formula & case & theory & remark & desorption energy of the etch product [eV] \\
\hline
fluorinated β-Ga$_2$O$_3$(010) with 11.6 F/nm² & reaction Ga(tfac)2* + F* → Ga vacancy + GaF(tfac)2(g) (tfac = trifluoroacetylacetonate) at a top Ga atom (originally bonded to 3 F and 2 O), 1.37 nm² cell & ωB97M-V//r²SCAN+rVV10 & not checked against measurements; a state may be metastable; the surface is metastable, as it has a lower form & 4.54 \\
α-AlF$_3$(01$\bar{1}$2) + 1 AlF$_3$ & reaction AlH3* → AlH3(g) at the added Al atom (originally bonded to 5 F), 1.92 nm² cell & rev-vdW-DF2//r²SCAN+rVV10 & not checked against measurements & 2.03 \\
fluorinated monoclinic ZrO2(-111), with 18.0 F per nm² & reaction Zr(PMe3)* + 4 F* → Zr vacancy + ZrF4(PMe3)(g) at a top Zr atom (originally bonded to already come out onto the surface, 6.4 Å from its site, and has 6 F), in a rebuilt form of the surface, 1.33 nm² cell & rev-vdW-DF2//r²SCAN+rVV10 & not checked against measurements; a state may be metastable; the surface has many rebuilt forms, and lower ones may exist; the surface is metastable, as it has a lower form & 2.28 \\
fluorinated rutile SnO$_2$(110) slab with 9.3 surface F per nm² & reaction Sn(hfac)4* → Sn vacancy + Sn(hfac)4(g) at a top Sn atom (originally bonded to 5 O and 1 F), 1.29 nm² cell & r²SCAN+rVV10 & not checked against measurements; a state may be metastable; crowded by its periodic images; sensitive to the slab's thickness; the last uptake includes an O atom's return to its site & 1.99 \\
fluorinated wurtzite ZnO(10-10), with 11.9 F per nm² & reaction ZnH2* → Zn vacancy + ZnH2(g) at a top Zn atom (originally bonded to 4 F and 1 O), 1.34 nm² cell & ωB97M-V//r²SCAN+rVV10 & not checked against measurements; a state may be metastable; the surface is metastable, as it has a lower form & 1.84 \\
fivefold-coordinated site on ScF$_3$(100) & reaction Sc(CH3)2* + F* → Sc vacancy + ScF(CH3)2(g) at a top Sc atom (originally bonded to 5 F), 1.62 nm² cell & r²SCAN+rVV10 & not checked against measurements; the vacancy's form may be peculiar to r2SCAN+rVV10 & 4.49 \\
(0001) surface of cobalt with one adatom & reaction Co(acac)* → Co(acac)(g) at the added Co atom (originally bonded to 3 Co), 1.31 nm² cell & RPBE//r²SCAN+rVV10 & not checked against measurements; a state may be metastable & 2.37 \\
F-covered monoclinic HfO$_2$($\bar{1}$11), 18.3 F atoms/nm² & reaction Hf(Me2amd)* + 3 F* → Hf vacancy + HfF3(Me2amd)(g) (Me2amd = N,N'-dimethylacetamidinate) at a top Hf atom (originally bonded to already come out onto the surface, 6.3 Å from its site, and has 6 F), in a rebuilt form of the surface, 1.31 nm² cell & rev-vdW-DF2//r²SCAN+rVV10 & not checked against measurements; the surface has many rebuilt forms, and lower ones may exist; the surface is metastable, as it has a lower form & 2.31 \\
LaF$_3$ surface with (0001) orientation & reaction LaCl2* + F* → La vacancy + LaFCl2(g) at a top La atom (originally bonded to 9 F), 1.33 nm² cell & ωB97M-V//r²SCAN+rVV10 & not checked against measurements & 6.93 \\
MgCl$_2$ surface with (10$\bar{1}$4) orientation & reaction Mg(OCH3)2* → Mg vacancy + Mg(OCH3)2(g) at a top Mg atom (originally bonded to 5 Cl), 1.56 nm² cell & HSE06-D3(BJ)//r²SCAN+rVV10 & not checked against measurements & 4.60 \\
NiCl$_2$ surface with (10$\bar{1}$4) orientation & reaction Ni(dmpe)* + 2 Cl* → Ni vacancy + NiCl2(dmpe)(g) (dmpe = 1,2-bis(dimethylphosphino)ethane) at a top Ni atom (originally bonded to 5 Cl), 1.44 nm² cell & ωB97M-V//r²SCAN+rVV10 & not checked against measurements; another spin state is close in energy & 3.59 \\
β-ZrF4(-111) & reaction ZrCl* + 3 F* → Zr vacancy + ZrF3Cl(g) at a top Zr atom (originally bonded to 6 F), 1.80 nm² cell & HSE06-D3(BJ)//r²SCAN+rVV10 & not checked against measurements & 2.37 \\
fluorinated α-Al$_2$O$_3$(0001) with 15.3 F/nm² & reaction Al(NMe2)* + 2 F* → Al vacancy + AlF2(NMe2)(g) at a top Al atom (originally bonded to 3 O and 3 F), 1.37 nm² cell & HSE06-D3(BJ)//r²SCAN+rVV10 & not checked against measurements & 3.61 \\
GaF3(01-12) at its fivefold site & reaction Ga(OCH3)* + 2 F* → Ga vacancy + GaF2(OCH3)(g) at a top Ga atom (originally bonded to 5 F), 2.01 nm² cell & r²SCAN+rVV10 & not checked against measurements & 5.19 \\
HfF$_4$ surface with (100) orientation & reaction Hf(hfac)2* + 2 F* → Hf vacancy + HfF2(hfac)2(g) at a top Hf atom (originally bonded to 6 F), 1.52 nm² cell & rev-vdW-DF2//r²SCAN+rVV10 & not checked against measurements; a state may be metastable; crowded by its periodic images & 2.69 \\
(100)-oriented δ-ZnCl$_2$ surface & reaction Zn(CH3)* + Cl* → Zn vacancy + ZnCl(CH3)(g) at a top Zn atom (originally bonded to 4 Cl), 1.82 nm² cell & rev-vdW-DF2//r²SCAN+rVV10 & not checked against measurements; a state may be metastable & 1.38 \\
CaF$_2$ surface with (111) orientation & reaction Ca(CH3)2* → Ca vacancy + Ca(CH3)2(g) at a top Ca atom (originally bonded to 7 F), 1.52 nm² cell & RPBE//r²SCAN+rVV10 & not checked against measurements & 3.67 \\
ZnF2(110) with one added ZnF2 unit & reaction ZnCl* + F* → ZnFCl(g) at the added Zn atom (originally bonded to 5 F), 1.65 nm² cell & RPBE//r²SCAN+rVV10 & not checked against measurements & 0.43 \\
InF3(01-12) & reaction In(NMe2)* + 2 F* → In vacancy + InF2(NMe2)(g) at a top In atom (originally bonded to 6 F), 1.17 nm² cell & ωB97M-V//r²SCAN+rVV10 & not checked against measurements & 5.00 \\
Mo(110) with an adatom & reaction Mo(HCOO)2* → Mo(HCOO)2(g) at the added Mo atom (originally bonded to 4 Mo), 1.75 nm² cell & RPBE//r²SCAN+rVV10 & not checked against measurements; a state may be metastable & 4.17 \\
fluorinated bixbyite In2O3(111), with 3.4 F per nm² & reaction In(Me2amd)* + 2 F* → In vacancy + InF2(Me2amd)(g) (Me2amd = N,N'-dimethylacetamidinate) at a top In atom (originally bonded to 3 O and 3 F), 1.78 nm² cell & RPBE//r²SCAN+rVV10 & not checked against measurements; a state may be metastable & 2.13 \\
amorphous HfF$_4$ (a-HfF$_4$) & reaction Hf(NMe2)* + 3 F* → Hf vacancy + HfF3(NMe2)(g) at a top Hf atom (originally bonded to 6 F), 1.39 nm² cell & HSE06-D3(BJ)//r²SCAN+rVV10 & not checked against measurements; one site of one small amorphous model & 3.04 \\
amorphous HfOF2 & reaction Hf(CH3)4* → Hf vacancy + Hf(CH3)4(g) at a top Hf atom (originally bonded to 6 F), 1.39 nm² cell & ωB97M-V//r²SCAN+rVV10 & not checked against measurements; one site of one small amorphous model & 2.67 \\
SnF4(001) & reaction Sn(hfac)4* → Sn vacancy + Sn(hfac)4(g) at a top Sn atom (originally bonded to 6 F), 1.65 nm² cell & ωB97M-V//r²SCAN+rVV10 & not checked against measurements; a state may be metastable & 1.44 \\